DFT results

At the r2SCAN level, a neutral boron vacancy (V_B) (site 1 of 4) in AlB2N3 (Pm, #6) (48-atom cell) shows a M_tot per cell of 3 Bohr magnetons and a maximum spin magnetic moment on a single atom of 0.560 Bohr magnetons.

According to mTASK, substitutional indium on the germanium site (In_Ge) in MgK2GeS4 (C2, #5) (1 in 4) has a M_tot per cell of 1 Bohr magnetons and a maximum spin magnetic moment on a single atom of 0.124 Bohr magnetons.